AlH₃Cl on W(110); rev-vdW-DF2; minimum bond length from adsorbed-species aluminum to surface tungsten: 2.71 Å; minimum bond length from adsorbed-species hydrogen to surface tungsten: 1.81 Å; d(Al–Cl) in the adsorbate: 2.11 Å; max. Al-H bond length (adsorbate): 1.84 Å